DFT results

With hybrid DFT (HSE06), we obtain for hexagonal thallium(I) arsenate (Tl3AsO4) [P63] a volume of 23.8 Å³/atom.

Calculations on the (103) face of orthorhombic YIrGe2 [Immm] with RPBE (remark: on (103), with the saddle 0.24 eV below the gas) yield a barrier to splitting gaseous H2O in RPBE of 0.00 eV.

With DFT (r2SCAN), we obtain for Cu2ZnGeSe2S2 [C2] an energy of formation of -0.49 eV/atom.

With an optimally tuned hybrid with spin-orbit coupling, we obtain for Cs2AgNbSe4 [Fddd] a calculated band gap of 3.36 eV.

With r²SCAN+rVV10, we obtain for the (01-15) surface of La2MgAl3 [R-3m] a work function of 3.44 eV.

With r²SCAN+rVV10, we obtain for tetragonal YZn3Ga [I4mm] a density of 6.71 g/cm³, an energy above competing phases of 10 meV/atom, a cohesive energy of 2.95 eV/atom and a states at Fermi level of 0.33 per eV per atom.

With DFT (r2SCAN), we obtain for orthorhombic PaZrCo [Fddd] a bulk modulus of 130 GPa.

With r²SCAN+rVV10, against HSE06's band edges, we obtain for Na_Zn in monoclinic zinc azide (Zn(N3)2) [P21/c] a defect's donor level, below the conduction-band bottom of 2.07 eV, a defect's acceptor level, above the valence-band top of 3.40 eV, a defect's deepest level, from the nearer band edge of 2.07 eV, a peak of the defect's emission of 0.58 eV and a defect's classical barrier to capture of 0.03 eV.

Calculations on the (20-21) face of hexagonal YCuIn [P-62m] with DFT (r2SCAN) yield a surface energy of 1.28 J/m2.

With r²SCAN+rVV10, against HSE06's band edges, we obtain for Co_i in trigonal NaLi2LaBi2 [P-3m1] a defect's donor level, below the conduction-band bottom of 0.31 eV and a defect's deepest level, from the nearer band edge of 0.14 eV.

With DFT (r2SCAN), we obtain for the (010) face of monoclinic Sn2Nb2O7 [C2/m] a surface energy of 0.17 J/m2.

Calculations on the (201) face of cubic TaNb6Sb [Pm-3] with DFT (r2SCAN) yield a work function of 4.15 eV.

Calculations on ZnAlBS4 [I-4] with an estimate of the branch point (r²SCAN+rVV10) yield a height of the branch point above the valence-band top of 1.58 eV.

Calculations on orthorhombic ScTi2N3 [Immm] with DFT (r2SCAN) yield a density of 5.05 g/cm³, an energy above competing phases of 18 meV/atom, a cohesive energy of 6.63 eV/atom and a states at Fermi level of 0.34 per eV per atom.

Calculations on monoclinic ErTa3O9 [P21/m] with DFT (r2SCAN) yield a shear modulus of 94 GPa and a Young's modulus of 234 GPa.

Calculations on v_Nb (q = 0) in rhombohedral Sr3LaNb3O12 [R3] (niobium chemical potential at its upper limit) with DFT (r2SCAN) yield a defect formation energy of 12.61 eV.

With the study of adsorption in the RPA (on RPBE's orbitals and structures), we obtain for the (131) face of orthorhombic zirconium digermanide (ZrGe2) [Cmcm] (sites: 2) an energy of CO on one atom less that at its best other site, in the RPA of -0.20 eV.

With RPBE, we obtain for the (001) face of orthorhombic BiIn2Te3 [Immm] (remark: relaxed again to a volume 10% larger than its try's) an adsorption energy of CO by RPBE of -0.02 eV, an adsorption energy of COOH by RPBE of 0.13 eV and an adsorption energy of CO less that of COOH by RPBE of -0.15 eV.

With DFT (r2SCAN), we obtain for rhombohedral Pt15Sc16SbO56 [R-3m] a net moment of 0.00 μB/atom.

With RPBE, we obtain for the (010) face of orthorhombic Nd3Cu2Ga3 [Cmcm] (slab: large) an adsorption energy of OH by RPBE of -1.58 eV.

Calculations on trigonal W5SiB18 [P3m1] with DFT (r2SCAN) yield a density of 8.72 g/cm³, an energy above competing phases of 131 meV/atom, a cohesive energy of 6.63 eV/atom and a states at Fermi level of 0.09 per eV per atom.

With QSGW with the vertex, we obtain for BaLa2O4 [Pnma] a band gap by QSGW with the vertex of 6.06 eV and a least direct gap by QSGW with the vertex of 6.09 eV.

With r²SCAN+rVV10, we obtain for the (114) face of tetragonal Tl9SmTe6 [I4/m] (remark: perhaps lowered by a distortion) a surface energy of 0.35 J/m2.

With r²SCAN+rVV10, we obtain for Ir2OsTe8 [P-1] an elongation of the equilibrium shape of 1.08, a flatness of the equilibrium shape of 1.01, a mean surface energy of the equilibrium shape of 0.972 J/m², a formation energy of a 5 nm particle of -0.054 eV per atom and a sphericity of the equilibrium shape of 0.95.